Computed values

| compound | space group | system | theory | remark | ¹⁷O A_iso [MHz] | axial component of the ¹⁷O hyperfine tensor, (A∥ − A_iso)/2 [MHz] | ¹⁷O nuclear quadrupole coupling e²Qq/h [MHz] | net spin within the atom's Voronoi cell [electrons] |
|---|---|---|---|---|---|---|---|---|
| monoclinic hafnium oxide | P2_1/c, #14 | (Ta_Hf–N_O) defect complex, charge +1, spin 1/2, on the O site with 3 Hf at a mean 2.08 Å, about C1 symmetry, nucleus: O with 3 Hf at 2.03 to 2.16 Å, 2.8 Å from the atom with the most spin | DD-PBE0 on HSE06 geometries | this charge is never the stable one | -9.37 | -4.94 | 0.87 | 0.029 |